substitutional Ru on the W site in amorphous W₆₄B₂₀N₁₆, unweighted average over sites by r2SCAN (remark: a learned potential made the glass) => Bader effective charge of Ru, positive for electron loss -0.27 e, volume enclosed by the zero-flux surfaces around Ru 14.8 Å3, magnetic moment of the ruthenium atom, m(Ru) 0.0 μ_B, nearest-neighbour distance from Ru 2.12 angstrom
O-deficient orthorhombic Pca2_1 HfO₂ with uncompensated vacancies on 3.12% of the O sites, epitaxially constrained to the polar phase's 0% biaxially strained (001) plane, in its own most stable orientation, Hf₃₂O₆₂ cell by PBEsol (remark: not checked against measurements) => energy relative to the polar orthorhombic Pca2_1 film 0.0 meV per formula unit
Sr–Cs pair (neutral atoms, isolated), state: lowest found, ratio: interaction energy / unscreened nuclear repulsion energy by scalar-relativistic r2SCAN (remark: not checked against measurements) => screening function at an interatomic distance of 3.75 Å 2.69e-05, screening function at an interatomic distance of 4 Å 1.48e-06, screening function at an interatomic distance of 4.4 Å -2.52e-05
anatase TiO2, (001) film at +2% biaxial strain, space group I41/amd, the ideal anatase cell's axes a ≤ b by r2SCAN+rVV10 (remark: not checked against measurements) => a-axis lattice constant 3.850 angstrom, b 3.850 angstrom, cell parameter along the c axis 9.275 angstrom, volume per f.u. 34.38 Å3
the gas-phase ion-pair formation e⁻ + GaMe(NH2) → GaMe⁺ + NH2⁻ + e⁻ by PBE0-D3(BJ)//ωB97X-D3(BJ) (remark: not checked against measurements) => thermochemical onset at 0 K 9.30 eV
gas-phase reaction Ru(CO)4(NCMe) → Ru(CO)4 + MeCN, NCMe: acetonitrile by PBE0-D3(BJ) (remark: this method missed its lab check) => bond dissociation enthalpy at 298 K 88.5 kJ mol⁻¹, entropy of reaction, ΔS_rxn (T = 298 K, P = 1 bar) 153 J/(mol K)
dissociation of SeBr(NH₂) into Se(NH₂) and Br in the gas phase by CCSD(T)//ωB97X-D3(BJ) (remark: not checked against measurements) => dissociation energy at 0 K 2.07 eV
hydroxylated (001) surface of monoclinic ZrO₂ with 7.5 bridging OH groups per nm², surface Zr atom (bonded to 6 O, and to Cl of the adsorbate; 1.1 Å below the adsorbate-free surface's top heavy atom) beside the adsorbed product of the step O-H* + HfCl4 → O-HfCl3* + HCl, adsorbate coverage of 0.93 per nm² by PBEsol ΔSCF on r2SCAN+rVV10 geometries (remark: its lab check passed, but had no case like this; its calibration, in a metal, may not carry over; the product may have lower forms; less sure for a transition metal in a compound) => Zr 3d5/2 BE (vs. E_vac of the adsorbate-free surface, one-point calibration to experiment) 186.20 eV
ionizing collision of an electron with a free YI₃ molecule producing YI₂ + I⁺ + 2e by PBE0-D3(BJ)//ωB97X-D3(BJ) (remark: not checked against measurements; includes a large, rough spin-orbit shift) => thermochemical onset at 0 K 14.24 eV
amorphous In-Ga-Zn oxide (In:Ga:Zn = 1:3:6), O atom (neighbours Zn at 1.82 Å (which has 4 O), Ga at 1.82 Å (4 O), Zn at 1.94 Å (4 O); 3.88 Å from the defect) at an O vacancy holding one H (charge -1; as H on metal; the missing O was bonded to 1 In, 2 Ga and 1 Zn; nearest metals Ga at 1.7 Å, Ga at 1.7 Å, Zn at 1.9 Å, In at 2.6 Å and Ga at 3.2 Å) by LAK ΔSCF on r2SCAN geometries (remark: not checked against measurements; a learned potential made the glass; metals trap two of the electrons, and in HSE06 such forms are almost never as stable as charge +1; without the cell's charged background, about 0.2 eV higher per unit of positive charge) => XPS chemical shift ΔEb of the O 1s level relative to its mean in the defect-free film -0.37 eV
rutile cell of 8 TiO₂ formula units with 2 Ti replaced with In and 2 H inserted interstitially, lowest arrangement found, stress-free, space group Ima2, the ideal rutile cell's axes a ≤ b by PBEsol (remark: the same calculation in PBEsol on the r2SCAN+rVV10 structure missed its lab check) => electronic contribution to the permittivity along a 5.88, high-frequency relative permittivity ε∞ in the b direction 5.88, electronic (ion-clamped) permittivity along c 6.42
Be–Ga pair (neutral atoms, isolated), ΔE = E_pair − ΣE_atom, lowest electronic state identified by scalar-relativistic LDA (remark: not checked against measurements) => interaction energy at a separation of 0.8 Å 58.07 eV, interaction energy at a separation of 0.9 Å 37.59 eV, interaction energy at a separation of 1 Å 25.15 eV, interaction energy at a separation of 1.1 Å 17.05 eV, interaction energy at a separation of 1.2 Å 11.49 eV, interaction energy at a separation of 1.3 Å 7.586 eV
gas-phase dissociative electron attachment e⁻ + GaHMe2 → GaHMe + CH3⁻ by PBE0-D3(BJ)//ωB97X-D3(BJ) (remark: not checked against measurements) => thermochemical onset at 0 K 3.21 eV
Pca2₁ Hf₀.₅Zr₀.₅O₂ with 12.5% Al on cation sites, compensated by vacancies on 3.12% of O sites, (111) film with εxx = εyy = 0% in the film plane, one quasirandom Hf₁₄Zr₁₄Al₄O₆₂ supercell, monodomain, index 1 for the long axis, index 3 for the polarization direction relative to fluorite by r2SCAN+rVV10 (remark: the polar phase is strongly distorted; a more distorted form of the stress-free polar phase is lower; linear only in small strains) => clamped-ion piezoelectric stress constant e33 0.49 C/m², relaxed-ion minus clamped-ion piezoelectric constant e33 -3.82 C/m², clamped-ion C33 447 GPa
Pca2₁ Hf₀.₅Zr₀.₅O₂ with 3.12% Ca on cation sites, compensated by vacancies on 1.56% of O sites, (111) epitaxial film, biaxial strain of +1%, alloy modelled by one Zr₁₆Hf₁₅CaO₆₃ SQS, spatially uniform switching by oxygen transit through the metal planes, via Pbcm by r2SCAN (remark: not checked against measurements) => ΔEsw (switching barrier) 164.6 meV per formula unit, energy difference between the reversed and initial states at fixed dopant positions 0.0 meV per formula unit, switched charge density along c divided by two (Ps) 68.6 μC/cm2
Si(001)/SiO₂/HfO₂ stack, added Br atom (bonded to 1 Si at 2.24 Å; 0.4 Å into the amorphous SiO2 from the Si/SiO2 interface at the channel's upper face) at a Si dangling bond (backed by two Si and one O) with added Br (charge 0; 0.2 Å into the Si from the Si/SiO2 interface at the channel's upper face) in a stack by PBEsol ΔSCF on HSE06 geometries (remark: atoms' shifts narrowly missed their lab check; one small model of the interface) => Br 3d5/2 peak position in binding energy (zero at the Si VBM, one-point experimental calibration) 69.03 eV
reaction Ti(N(CH3)2)2Cl* + AlH(CH3)2Cl* → Ti(N(CH3)2)2(CH3)Cl* + AlH(CH3)Cl* on Al-terminated γ-TiAl(110) by r2SCAN+rVV10//rev-vdW-DF2 (remark: this method puts whole depositions too far uphill; a bond is so stretched that an adsorbate may be little more than its pieces; the slab's lower magnetic state isn't used) => energy change of the surface reaction, each species adsorbed on its own 0.07 eV
monoclinic hafnium(IV) oxide, silicon on the hafnium site, charge -1, spin 1/2, about C1 symmetry, nucleus: O with 3 Hf at 2.05 to 2.15 Å, 2.74 Å from the atom with the most spin by r2SCAN on HSE06 geometries => ¹⁷O quadrupolar coupling constant CQ -0.94 MHz, atomic spin population (Voronoi partitioning) 0.035 electrons
the gas-phase ion-pair formation e⁻ + ZrF4(thf) → ZrF3(thf)⁺ + F⁻ + e⁻, thf: tetrahydrofuran by PBE0-D3(BJ)//ωB97X-D3(BJ) (remark: not checked against measurements) => thermochemical onset at 0 K 8.86 eV
gas-phase ion-pair formation e⁻ + NiCl2(OMe2) → NiCl(OMe2)⁺ + Cl⁻ + e⁻ by ωB97M-V//ωB97X-D3(BJ) (remark: not checked against measurements) => thermochemical onset at 0 K 7.41 eV
IrAl [Pm-3m], Hf on Ir's site at the antiphase boundary on (110), with a shift of 1/2[1-11], after sliding sideways from the ideal structure by r2SCAN => net atomic charge of Hf from Bader analysis, site nearest the fault plane 1.28 e, nearest-neighbour distance of Hf at the site closest to the fault plane 2.716 angstrom, Q_Bader(Hf), far from the fault 1.29 e, dNN(Hf) far from the fault 2.716 angstrom, defect relaxation volume away from the fault, in the bulk-like region 10.1 Å3
HCN* decomposition to CH* + N* on the N termination of ε-TaN(101̄1) by RPBE//rev-vdW-DF2 (remark: the barrier may be too low, as DFT didn't follow the whole path) => activation energy from the adsorbed reactant 2.03 eV, apparent activation barrier, referenced to the gas-phase reactant -0.42 eV
otherwise adsorbate-free Si(001)-2×1 at +3.0% in-plane strain, reaction GeH3* → GeH2* + H* (decomposition of an adsorbed fragment; the group's H moves to a surface Si atom that is two bonds from its site, and its Ge atom bonds to a surface Si atom that is bonded to its site) at the two atoms of one dimer (Si-GeH3 and Si-H), 2.51 nm² slab cell by r2SCAN+rVV10 (remark: a bare dimer is flat rather than buckled in some state; on this stretched face a flat dimer may be lower; the path was followed in a higher electronic state) => ZPE contribution to the reaction energy ΔE 0.01 eV
one H atom captured in an O vacancy in a-InGaZnO_x (In:Ga:Zn = 5:1:6), H attached to Zn (1.60 Å) and a second Zn (1.69 Å), 2.27 Å from the closest O, charge state q = 0 by r2SCAN (remark: a learned potential made the glass) => QTAIM charge of H -0.43 e